{"formula": "cubic double perovskite TaScBa2O6", "xc": "Boltzmann equation in r2SCAN", "relative coherence contribution to the lattice thermal conductivity at 300 K (BTE, r2SCAN) [%]": 4.90, "ratio of maximum to minimum directional lattice thermal conductivity at 300 K from the Boltzmann transport equation with the r2SCAN functional": 1.00, "lattice thermal conductivity along the least conductive direction at 300 K (r2SCAN) [W m-1 K-1]": 7.50, "average phonon broadening relative to mode frequency at 300 K from the BTE with the r2SCAN functional [%]": 1.79, "κl,avg (300 K, phonon BTE, r2SCAN) [W m-1 K-1]": 7.53}
{"formula": "Fe5O7", "sg": "Cm", "xc": "r2SCAN+U", "net magnetization [μ_B/atom]": 0.3}